Formula; Symmetry; Case; Theory; Remark; Surface energy [J/m²]; experiment
orthorhombic CaVO3; Pnma, orthorhombic; (121) surface; r2SCAN; -; 1.1; -
orthorhombic Cr3B2; Cmmm, orthorhombic; (111) surface, no spin; r2SCAN; -; 3.0; -
ReO2; Pbcn; (100) surface; r2SCAN; -; 2.0; -
monoclinic Na6HfSn2S9; C2/m, monoclinic; (20-1) surface; r2SCAN+rVV10; -; 0.6; -
tetragonal Zn2SnSiAs4; I-42m, tetragonal; (102) surface; r2SCAN+rVV10; -; 0.8; -
CsLa2RuTe2; P-3m1; (01-12) surface; r2SCAN; perhaps lowered by a distortion; 0.0; -
orthorhombic Ni2PtSi6; Immm, orthorhombic; (100) surface, no spin; LDA; -; 1.3; -
Ti9Pt7N2; Pm-3m; (110) surface; r2SCAN; -; 2.2; -
tetragonal Zr2Ni2Sn; P42/mnm, tetragonal; (100) surface, no spin; r2SCAN; -; 2.0; -
orthorhombic Rb2HgH4; Pnma, orthorhombic; (111) surface; r2SCAN; -; 0.2; -
orthorhombic RbHf4Ta2N9; Cmmm, orthorhombic; (010) surface; r2SCAN; -; 0.7; -
6H-GaAs; P63mc; (21-30) surface; r2SCAN; -; 0.8; GaAs (F-43m): surface energy 0.76 J/m² (single crystal, (110) face, double cantilever beam)
tetragonal LaCu2Si2; I4/mmm, tetragonal; (101) surface; r2SCAN; -; 1.5; -
monoclinic Ba3Cd4O7; C2/m, monoclinic; (20-1) surface; r2SCAN; -; 0.8; -
cubic CaRuGe3; Pm-3n, cubic; (100) surface; r2SCAN; -; 1.1; -
Sc2B3C; Imm2; (112) surface; r2SCAN; -; 1.9; -
tetragonal TiFeSb; P42/mmc, tetragonal; (201) surface; r2SCAN; -; 1.4; -
monoclinic Ca2Ag2InV3O12; Cc, monoclinic; (100) surface; r2SCAN; -; 0.7; -
cubic Ti3Co4Be7Si; Fm-3m, cubic; (210) surface, no spin; r2SCAN; -; 2.7; -
NiCuAs2; P-3m1; (20-21) surface, no spin; r2SCAN; -; 0.8; -
Hf4Ir2Pd2Sn2SbAs; Pm; (111) surface; r2SCAN; -; 1.3; -
orthorhombic YCu6Au6; Immm, orthorhombic; (110) surface; r2SCAN; -; 1.2; -
hexagonal Nb3IrAl2; P6/mmm, hexagonal; (10-11) surface; r2SCAN; -; 2.3; -
orthorhombic CrAsO3; Pnma, orthorhombic; (001) surface; r2SCAN+U; -; 0.4; -
triclinic NaSr15Ir8Ta8O48; P1, triclinic; (011) surface; r2SCAN; -; 1.6; -
orthorhombic Be3WN4; Pmn21, orthorhombic; (010) surface; r2SCAN; -; 1.0; -
LiAl3; I4/mmm; (213) surface; r2SCAN; -; 0.8; -
cubic Os2TaAl; Fm-3m, cubic; (111) surface; r2SCAN+rVV10; -; 4.1; -
cubic YPt4Zn; F-43m, cubic; (210) surface; PBEsol; -; 1.7; -
orthorhombic Ta2FeCoGeSb; I212121, orthorhombic; (112) surface, no spin; r2SCAN+rVV10; may be polar; 2.5; -
triclinic Ca4PrTb3Al4Te16; P1, triclinic; (11-1) surface; r2SCAN+rVV10; -; 0.6; -
hexagonal Be3TaN3; P63/mmc, hexagonal; (20-21) surface; r2SCAN; -; 1.7; -